Computed values

According to DFT (r2SCAN), an In atom (bonded to 5 O; 3.75 Å from the defect) at an O vacancy (charge 0; the missing O was bonded to 2 Ga and 1 Zn; nearest metals Ga at 2.1 Å, Ga at 2.4 Å, Zn at 2.6 Å, In at 3.6 Å and In at 3.6 Å) in amorphous InGaZnO4 with a low mass density of 4.75 g cm⁻³ (remark: such values missed their lab check, which had only other elements; a learned potential made the glass) has an indium-115 quadrupolar coupling C_Q of 279 MHz and an electric field gradient asymmetry parameter of 0.28. According to DFT (r2SCAN), C on O's site next to a vacancy of O in monoclinic HfO2 (space group P21/c) (charge 0, on the O site with 3 Hf at 2.04 to 2.14 Å and the O site with 4 Hf at 2.14 to 2.25 Å) has a mean Bader charge on 2 Hf atoms at 1.9 Å from the defect centre of 2.45 e, a Bader effective charge of an individual Hf atom at a distance of 2.7 Å from the defect center of 2.56 e, a mean Bader charge on 2 O atoms at 2.7 Å from the defect centre of -1.33 e, a mean Bader charge on 3 O atoms at 2.9 Å from the defect centre of -1.33 e, a mean Bader charge on 2 O atoms at 3.0 Å from the defect centre of -1.33 e and a Bader effective charge of an individual Hf atom at a distance of 3.1 Å from the defect center of 2.56 e. At the r²SCAN+rVV10 level, layered hexagonal (held flat) Al0.75Sc0.25N with Lu on 2.08% of the cation sites (stress-free, one quasi-random Al35Sc12LuN48 cell) shows an effective coordination number of Al of 4.6, an average length of bonds to Al of 1.971 Å, an effective coordination number of Sc of 4.9, an average length of bonds to Sc of 2.104 Å, an effective coordination number of Lu of 4.8 and an average length of bonds to Lu of 2.154 Å. According to ωB97M-V//ωB97X-D3(BJ), the gas-phase dissociative ionization e⁻ + SnF(NH2)3 → Sn(NH2)3⁺ + F + 2 e⁻ (remark: not checked against measurements; a structure keeps a stray imaginary mode) has a 0 K thermochemical threshold energy of 11.59 eV. At the hybrid DFT (HSE06) level, missing oxygen atom in amorphous In-Ga-Zn oxide with In, Ga and Zn in the atomic ratio 1:4:1 (174-atom model no. 2, E_F = E_CBM, chemical potential from ½O2) (remark: a learned potential made the glass; not checked against measurements) shows a minimum formation energy among the sites for charge +2 of 2.98 eV and a minimum formation energy among the sites for charge 0 of 2.68 eV. At the RPBE//rev-vdW-DF2 level, the dissociation of adsorbed NHNH into adsorbed NHN and H on Ni(111) shows an E_a from the adsorbed reactant of 1.02 eV and an E_TS − E(gas-phase reactant) of 0.05 eV. According to hybrid DFT (HSE06), free-standing 2H-WSe2 monolayer with C at the Se site (remark: not checked against measurements) has a formation energy when neutral (from graphite and solid Se) of 3.31 eV. According to r²SCAN+rVV10, the 4-cation-layer free-standing (0001) slab of hexagonal wurtzite GaN (P63mc) (2×2 slab, positive and negative faces covered with OH⁻ and H⁺, respectively, at 3 per 35 Å² each) (remark: not checked against measurements) has a d_1,2 (cation layers numbered from the P+ surface) of 2.812 Å, a d_2,3 (cation layers numbered from the P+ surface) of 2.586 Å and a d_3,4 (cation layers numbered from the P+ surface) of 2.599 Å. At the DFT (r2SCAN) level, self-trapped holes (peroxide, charge state +2) in amorphous In-Zn-O (In:Zn = 1:1) (charge +2, as a peroxide ion, with O bonded to Zn at 1.94 Å, In at 2.15 Å, and O bonded to Zn at 2.07 Å, Zn at 2.10 Å, In at 2.22 Å) (remark: a learned potential made the glass; the holes would rather be in the valence band) shows an internuclear separation of the bonded O–O pair of 1.482 Å, a highest harmonic vibrational frequency of the defect atoms (host fixed) of 855 cm-1 and an average Bader charge of those O atoms of -0.70 e. At the PBE0-D3(BJ)/SMD//B3LYP-D4 level, the aqueous cleavage of the P-O bond of PH(O)(OCH2CH3)-OCH2CH3 by acid hydrolysis with H3O⁺ (3 further explicit waters, etchant at 1 mol/L, an alternative to the lowest path found, direct path with no adduct) (remark: this method missed its lab check; a structure keeps a stray imaginary mode; probably too high, as the hydronium must stay beside the bond) shows a Δ‡G at 25 °C (greatest increase from the reactants or any preceding local minimum) of 124.8 kJ/mol. According to PBEsol + Landauer transport, the fcc Cu(111) / fcc Ir(111) junction (the lowest in energy of 3 small samples, listed from the bottom up, matched at 13:12 surface cells, strained by up to 1.7%, each crystal's close-packed rows turned from the last one's by 16°, with about 25% of the atoms exchanged at random between the two interfacial planes) (remark: the same calculation in r2SCAN missed its lab check on sharp joins of pure metals; the mixing is imposed, and needn't be stable) has a specific resistance (resistance × area) of 0.673 fΩ m², a mean electron reflection probability for incidence from the lower Cu of 34.5 %, an electron reflection coefficient R (mean), top Ir side incidence of 63.4 % and a Landauer conductance divided by cross-sectional area of 0.7267 ×10¹⁵ S/m². At the RPBE//r²SCAN+rVV10 level, the reaction H2O(g) → O(surface) + H2(g) on initially clean TiN(100) after adsorption of 5.6 O atoms per nm² (surface unit cell of 0.71 nm²) (remark: not checked against measurements; a rebuilt layer, which a real surface needn't reach) shows a coverage-averaged reaction energy, 0 → this coverage of -0.57 eV. According to PBE0-D3(BJ)//ωB97X-D3(BJ), the vapor-phase ligand metathesis of InCl3 with Al(C2H5)3 giving In(C2H5)Cl2 and Al(C2H5)2Cl (remark: not checked against measurements) has a ΔH_rxn at 298 K of -80.0 kJ/mol. According to r²SCAN on PBEsol geometries, Ta lattice sites left vacant at random in ditantalum silicide (space group I4/mcm, No. 140) (c = 6.2/100 per lattice site, or 9% relative to Ta sites only) has a density of states at the Fermi level of 0.54 states/(eV atom). According to r²SCAN+rVV10, one CO2 molecule in borophosphosilicate glass with three B and two P to 14 Si (modelled as Si28B6P4O75) (at one cell's lowest site, centred 2.88 Å from the nearest atom of the undisturbed glass, closest contact O to B 2.71 Å, at rest) (remark: the glass is a bond-switching model) has a largest harmonic wavenumber of the guest species with the host immobilized of 2410 cm-1, a 2nd largest harmonic wavenumber of the guest species with the host immobilized of 1350 cm-1, a harmonic wavenumber ν̃ of the 3rd highest guest mode in a rigid glass matrix of 640 cm-1, a 4th highest harmonic frequency of the guest (host atoms fixed) of 620 cm-1, a 5th highest harmonic frequency of the guest (host atoms fixed) of 190 cm-1 and a 6th highest harmonic frequency of the guest (host atoms fixed) of 120 cm-1. At the HSE06 on r²SCAN+rVV10 geometries level, an (100)-oriented 180° domain boundary in polar orthorhombic ZrO2, space group Pca2_1 (with the tetragonal pattern reversed and the polar layers in register, at +2% biaxial strain across the polar axis) (remark: not checked against measurements) shows a domain wall energy per unit area of 403.6 mJ/m² and an E_b for moving the whole wall by one step via oxygen crossing the cation plane of 17.6 mJ/m². At the B2GP-PLYP-D3(BJ)//ωB97X-D3(BJ) level, the gas-phase dissociation PhCF3 → C7H4F3 (SMILES FC(F)(F)c1[c]cccc1) + H (parent molecule: trifluoromethylbenzene) (remark: not checked against measurements) shows a bond strength (BDE, 0 K) of 4.84 eV. At the dielectric-dependent range-separated hybrid r²SCAN level, C on B's site beside a vacancy of N in free-standing monolayer h-BN (remark: such values missed their lab check) shows a (+/2+) thermodynamic transition level above the valence band edge of 0.40 eV, a (+2/+1) charge transition level relative to the vacuum level of -7.45 eV, a (0/+) thermodynamic transition level above the valence band edge of 2.97 eV, a (+1/0) charge transition level relative to the vacuum level of -4.87 eV, a (-/0) thermodynamic transition level above the valence band edge of 6.48 eV and a (0/-1) charge transition level relative to the vacuum level of -1.37 eV. According to PBE0-D3(BJ)//ωB97X-D3(BJ), the gas-phase dissociative ionization e⁻ + GeCl3(OPh) → GeCl2(OPh) + Cl⁺ + 2 e⁻ (remark: not checked against measurements) has a 0 K thermochemical threshold energy of 16.75 eV. At the DFT (r2SCAN) level, silicon impurity atoms dissolved in niobium subnitride (space group P-31m, No. 162) (element-rich limits at μ_i = μ_i(pure element) or where a vacancy formation energy reaches zero, other compounds neglected) (remark: this method missed its lab check) shows an equilibrium activation energy for diffusion by the Nb vacancy mechanism, relative to its most stable site (Nb-rich limit) of 6.61 eV and a Q (V_Nb mechanism, equilibrium, N-rich, from the most stable site) of 3.67 eV. According to DFT (r2SCAN), an O atom (bonded to 1 In, 1 Ga and 2 Zn; 3.97 Å from the defect) at an O vacancy (charge +2; the missing O was bonded to 1 In, 1 Ga and 1 Zn; nearest metals Zn at 2.4 Å, In at 2.9 Å, Ga at 3.2 Å, Ga at 3.3 Å and Ga at 3.4 Å) in amorphous In-Ga-Zn oxide (In:Ga:Zn = 1:3:2) (remark: such values missed their lab check; a learned potential made the glass) has a ¹⁷O quadrupolar coupling constant C_Q of -2.25 MHz and an electric field gradient asymmetry parameter of 0.09. At the r²SCAN+rVV10 level, the Pt(111)/wz-Al0.67Sc0.33N(0001)/Pt(111) heterostructure under short-circuit conditions (t = 12 cation layers, ordered zigzag chains of minority cations, fcc Pt strained to film, monodomain, abrupt interfaces, layers numbered along +P) (remark: not checked against measurements) shows an electronic density of states D(E_F) in cation layer 7 of 1.2e-05 per eV per cation, an electronic density of states D(E_F) in cation layer 8 of 3.5e-05 per eV per cation, an electronic density of states D(E_F) in cation layer 9 of 0.00034 per eV per cation, an electronic density of states D(E_F) in cation layer 10 of 0.00082 per eV per cation, an electronic density of states D(E_F) in cation layer 11 of 0.010 per eV per cation and an electronic density of states D(E_F) in cation layer 12 of 0.017 per eV per cation. At the PBE0-D3(BJ) on r²SCAN+rVV10 geometries level, the reaction Si-O + HF → Si-F + H-O of one molecule with one Si-O bond in densified amorphous SiO2 (mean over 3 typical bonds) (remark: the same calculation in r2SCAN+rVV10 missed its lab check on reaction energies; the glass is a bond-switching model; at some sites the attacked bond doesn't fully break) shows a reaction energy relative to the gas-phase molecule and the pristine glass (negative = exothermic) of 0.59 eV. At the rev-vdW-DF2 level, the band of the Si-H stretch of SiH3 bonded to C (the higher in wavenumber of 2 such; one mode per cell) at the reacting site after the step SiH4(g) → SiH3* + H* (at two bonded surface atoms (bare Si and bare C)) on otherwise H-covered 4H-SiC(11-20) (1.1 nm² cell) (remark: the product may have lower forms) shows an average interatomic distance in the bonds that stretch of 1.483 Å. According to a collision-limit estimate on CCSD(T)//PBE0-D3(BJ) with Lindemann falloff, the gas-phase reaction Al(C2H5)2(CH3) → Al(C2H5)(CH2)(CH3) + CH3 (remark: not checked against measurements) has a log10 of the upper limit to the rate constant in s⁻¹ at 300 °C in 100 Pa of N2 of -11.6. At the hybrid DFT (HSE06) level, the point defect Sn_Si in GeSi3 (space group P-4m2, No. 115) (at the 2g position of the ordered alloy, a site surrounded by 2 Si and 2 Ge atoms at 2.38 Å on average) (remark: this method missed its lab check) shows a single stable charge state of the dopant of 0.00 e. At the DFT (r2SCAN) level, InGaZnO4 (space group R3m) doped with 3.1×10²¹ cm⁻³ Nb on 25% of the Ga sites (Ga and Zn ordered into separate layers, periodic C_1h impurity centers in the neutral charge state, lattice vectors from r2SCAN before doping, SOC off) (remark: not checked against measurements; another form is close in energy, and other methods may prefer it; one dopant per cell can't show mixed charge states; dopant states pin the Fermi level, so the carrier count is an estimate) shows a free-electron-to-donor ratio n/N_D of 0.80. According to r²SCAN + transition-state theory with a kT/h prefactor, host Ga-O bond close to the interface of an amorphous Al2O3 film on amorphous InGaZn4O7 (0.3 Å into the amorphous InGaZn4O7 from interface 1, total charge 0, reaction: Ga-O + H2 → Ga-H + H-O) (remark: one path at one site in one model; an end point may not be fully relaxed; not checked against measurements) has a log₁₀ of the forward reaction rate (s⁻¹) including zero-point energy at 125 °C of 0.9 and a log₁₀ of the forward reaction rate (s⁻¹) including zero-point energy at 400 °C of 6.0. According to PBE0-D3(BJ)//ωB97X-D3(BJ), the gas-phase dissociation ZnCl(OiPr) → ZnCl + OiPr (remark: not checked against measurements) has a bond strength (BDE, 0 K) of 3.41 eV. According to DFT (r2SCAN), polar orthorhombic (Pca21) HfO2 with Y on 6.25% of the cation sites and Ta on 6.25% of the cation sites (stress-free, one quasi-random Hf28Y2Ta2O64 cell) (remark: not checked against measurements) has an average high-frequency dielectric constant ε_∞ of 4.73. At the DFT (r2SCAN) level, a Zn atom (bonded to 4 O; 2.37 Å from the defect) at an O vacancy (charge +2; the missing O was bonded to 1 Ga and 3 Zn; nearest metals Zn at 2.2 Å, Zn at 2.4 Å, Ga at 2.7 Å, Zn at 2.9 Å and In at 3.5 Å) in amorphous In-Ga-Zn oxide (In:Ga:Zn = 1:2:1) (remark: not checked against measurements; a learned potential made the glass; without the cell's charged background, about 0.2 eV higher per unit of positive charge; with the core hole its sign may differ) shows an initial-state Zn 1s core-level binding energy shift relative to the Zn average in the defect-free film of -0.28 eV and a change in the atom's initial-state Zn 1s binding energy on introducing the defect of -0.06 eV. According to HSE06 on r²SCAN geometries, an In atom (neighbours O at 2.07, 2.13, 2.16, 2.29, 2.34, 2.35 and 2.63 Å; nearest metal In at 3.20 Å; 5.88 Å from the defect) at an O vacancy (charge +1; the missing O was bonded to 2 In, 1 Ga and 1 Zn; nearest metals Zn at 1.6 Å, In at 1.9 Å, In at 2.4 Å, Ga at 2.6 Å and Ga at 3.7 Å) in amorphous In-Ga-Zn oxide (In:Ga:Zn = 2:3:1) (remark: a learned potential made the glass; it may ionize in a larger cell; this form is never the stable one in HSE06) has a s-projected atomic spin population (PAW sphere) of 0.003 electrons, an atomic p spin population (PAW sphere) of 0.001 electrons and a spin-up minus spin-down d occupation in the atom's PAW sphere of 0.000 electrons.